According to r2SCAN+rVV10, Li2GaAl3O4N2 (space group Pmc21) has a net moment of 0.00 μB per atom.
According to r2SCAN+U, Ba4Fe4(PO4)(SO4)7 (space group P1) (remark: the magnetic order is undecided) has a net moment of 0.02 μB per atom.
At the r2SCAN meta-GGA level, Nb3Ge2 (space group P4/mbm) shows a net moment of 0.00 μB per atom.
According to r2SCAN meta-GGA, Hf13Ta2WC9N7 (space group P4/mmm) has a net moment of 0.00 μB per atom.
At the r2SCAN meta-GGA level, trisilver phosphate (space group P-43n) shows a net moment of 0.00 μB per atom.
At the r2SCAN+rVV10 level, palladium monoselenide (space group P42/m) shows a net moment of 0.00 μB per atom.
At the r2SCAN meta-GGA level, Sc2Hf2C3N (space group R-3m) shows a net moment of 0.00 μB per atom.
According to r2SCAN meta-GGA, GaTa2Te2 (space group C2/m) has a net moment of 0.00 μB per atom.
According to r2SCAN+rVV10, zinc blende scandium monophosphide has a net moment of 0.00 μB per atom.
At the r2SCAN meta-GGA level, Y12Co35AlB24 (space group Cmmm) (remark: the magnetic order is undecided) shows a net moment of 0.02 μB per atom.
At the r2SCAN meta-GGA level, Hf3PbB4 (space group P-6m2) shows a net moment of 0.00 μB per atom.
At the r2SCAN meta-GGA level, CsLuHf2O6 (space group Pmm2) shows a net moment of 0.00 μB per atom.
According to r2SCAN meta-GGA, Ba2FeTiO6 (space group I4/mmm) has a net moment of 0.00 μB per atom.
According to HSE06 hybrid DFT, Ti3(AsO4)4 (space group Fd-3) has a net moment of 0.00 μB per atom.
According to r2SCAN+rVV10, KNaNb2Te4 (space group Pnnm) has a net moment of 0.00 μB per atom.
At the HSE06 hybrid DFT level, V8O9 (space group P-1) shows a net moment of 0.00 μB per atom.
According to HSEsol, Bi2TeO6 (space group P212121) has a net moment of 0.00 μB per atom.
At the r2SCAN meta-GGA level, MnGeO4 (space group P4/m) shows a net moment of 0.00 μB per atom.
At the r2SCAN+rVV10 level, CsZr5N6 (space group P63/mmc) shows a net moment of 0.00 μB per atom.
According to HSE06 hybrid DFT, CaLaAlO4 (space group Pnma) has a net moment of 0.00 μB per atom.
According to r2SCAN+rVV10, β-silver aluminium oxide has a net moment of 0.00 μB per atom.
At the r2SCAN meta-GGA level, PbCu2O4 (space group I41/a) shows a net moment of 0.00 μB per atom.
According to r2SCAN meta-GGA, 2H-tungsten(IV) telluride has a net moment of 0.00 μB per atom.
According to HSE06 hybrid DFT, Bi2ZnO4 (space group P4/ncc) has a net moment of 0.00 μB per atom.
According to r2SCAN meta-GGA, Pr2PdO4 (space group I4/mmm) (remark: 4f moments left out) has a net moment of 0.00 μB per atom.
According to r2SCAN meta-GGA, Rb2Cu2HfTe4 (space group P42/mcm) has a net moment of 0.00 μB per atom.
At the r2SCAN meta-GGA level, Li5Ba6Cu5MgGe4Si2S24 (space group P1) shows a net moment of 0.00 μB per atom.
According to r2SCAN+rVV10, dicesium telluride (space group Pnma) has a net moment of 0.00 μB per atom.
According to r2SCAN meta-GGA, YAu3 (space group Cmcm) has a net moment of 0.00 μB per atom.
According to DFT (PBEsol), KNb13O33 (space group Pmmm) has a net moment of 0.00 μB per atom.
At the r2SCAN meta-GGA level, ZnBeGe2N4 (space group I-4) shows a net moment of 0.00 μB per atom.
At the r2SCAN+D4 level, GeSi4As (space group I41/a) shows a net moment of 0.00 μB per atom.